Simulation summary

## Co2 Cr1 Fe1 (I-4m2, #119)
PBEsol+DMFT results
calculated band gap Eg: 0.00 eV

## Al1 Co1 Fe2 (F-43m, #216)
HISS results
calculated band gap Eg: 0.00 eV